formula & space group & case & theory & remark & result & expt. \\
\hline
TlPdTc2O8 & P-1, no. 2 & - & r2SCAN meta-GGA & - & electron mass (at 2° from b) 0.61 m_e; electron mass (at 12° from the normal to the ab plane) 11 m_e; electron mass (at 20° from a) 25 m_e & - \\
Li4Ta3NbO12 & R3 & Ti on Nb's site, in the growth that favours it most & r²SCAN with HSE06 band edges & - & formation energy with Fermi level in mid gap 0.39 eV & - \\
Mg14NbZn & P-6m2, no. 187 & - & r2SCAN meta-GGA & - & electrons outside the atoms per formula unit 0.19 & - \\
Sr2Pt2In & Immm, no. 71 & - & r2SCAN meta-GGA & - & field gradient Vzz (Pt) 26.3 ×10²¹ V/m²; field gradient's asymmetry (Pt) 0.93 & - \\
strontium orthogermanate & Ama2, no. 40 & - & r2SCAN meta-GGA & - & rms displacement at 298 K (O, a) 0.108 Å; rms displacement at 298 K (O, b) 0.127 Å; rms displacement at 298 K (O, c) 0.103 Å & - \\
PdF4 & Fdd2 & - & r2SCAN meta-GGA & - & rms displacement along one axis at 298 K (Pd) 0.087 Å; rms displacement along one axis at 298 K (F) 0.122 Å & - \\
Nb2O2(Se2O5)(SeO3)2 & Pc & interstitial Nb, in the growth that favours it most & r²SCAN with HSE06 band edges & further charges may be stable & formation energy with Fermi level at valence band top (charge +1) 2.66 eV & - \\
Zr2GaC MAX phase & - & - & r2SCAN meta-GGA & - & lowest plasmon 14.23 eV; width of hyperbolic range 0.00 eV & - \\
chalcopyrite copper indium diselenide & I-42d, no. 122 & HSE06-optimized structure & G0W0@HSE06 & - & theoretical least direct gap 1.10 eV & band gap 1.02 eV (chalcopyrite, 300 K) \\
beryllium sulfide & R3m, no. 160 & - & r2SCAN meta-GGA & - & electron Frohlich coupling 0.639; electron polaron binding 54 meV & - \\
NbNiIrGa & I-4m2, no. 119 & - & r²SCAN with spin–orbit coupling & - & orbital moments (spins along c, Nb) 0.011 μB; orbital moments (spins along c, Ni) 0.032 μB; orbital moments (spins along c, Ir) 0.029 μB; orbital moments (spins along a, Ir) 0.002 μB & - \\
Au2RhIn & P4/mmm, no. 123 & - & r2SCAN meta-GGA & - & field gradient Vzz (Au) 14.9 ×10²¹ V/m²; field gradient's asymmetry (Au) 0.91; quadrupole coupling size (Au) 197 MHz; highest NQR line (Au) 111 MHz & - \\
V3Cr2Pd & P4/mmm & - & r2SCAN meta-GGA & - & spin wave stiffness 4330 meV Å²; exchange stiffness 23 pJ/m & - \\
BaAg2TiO4 & I222, no. 23 & - & r2SCAN meta-GGA & - & vibrational free energy (298 K) -2 meV/atom & - \\
Zr2MnIr3Si4 & P-4m2, no. 115 & - & r²SCAN with spin–orbit coupling & - & orbital moments (spins along c, Mn) 0.051 μB; orbital moments (spins along a, Zr) 0.005 μB & - \\
Cr3MnNi12 & P4/mmm, no. 123 & - & r²SCAN with spin–orbit coupling & - & magnetic anisotropy constant 0.22 MJ/m³; magnetic anisotropy energy 0.026 meV per magnetic atom; magnetic anisotropy field 0.56 T; magnetic hardness parameter 0.54; bound on the energy product 187 kJ/m³ & - \\
ordered Ba0.5Ca0.5O & Pnma, no. 62 & substitutional Mn impurity at the Ca site (Mn_Ca), at the allowed chemical potentials that minimize its formation energy & r²SCAN with HSE06 band edges & - & formation energy with Fermi level in mid gap 0.04 eV & - \\
barium hexafluoroantimonate & P-1, no. 2 & free carriers (electrons) & r²SCAN with spin–orbit coupling & - & Seebeck coefficient at 300 K (doping 1e+21 per cm³) -24 μV/K & - \\
Ca2IrCuAl & Imm2, no. 44 & - & r2SCAN meta-GGA & - & field gradient Vzz (Ir) -22.2 ×10²¹ V/m²; field gradient's asymmetry (Ir) 0.66 & - \\
Sr2PdAuAs2 & P-6m2, no. 187 & - & r2SCAN meta-GGA & - & quadrupole coupling size (Au) 520 MHz; highest NQR line (Au) 260 MHz & - \\
KHg2ScCl8 & P-1, no. 2 & - & r²SCAN+rVV10 & - & quadrupole coupling size (Hg) 416 MHz; highest NQR line (Hg) 212 MHz & - \\
AgAuGa2S4 & I-4, no. 82 & - & r2SCAN meta-GGA & - & field gradient Vzz (Au) 10.1 ×10²¹ V/m²; field gradient's asymmetry (Au) 0.00; quadrupole coupling size (Au) 134 MHz; highest NQR line (Au) 67.0 MHz & - \\
MnRhIrPt & Pmmm, no. 47 & - & r²SCAN with spin–orbit coupling & - & magnetic anisotropy constant 0.28 MJ/m³; magnetic anisotropy energy 0.099 meV per magnetic atom & - \\
β-gallium oxide & - & substitutional Pb impurity at the Ga site (Pb_Ga), Wyckoff position 4i (0.34, 0, 0.19) & r²SCAN with HSE06 band edges & - & transition level above valence band (+1/0) 3.33 eV; transition level below conduction band (+1/0) 0.85 eV & - \\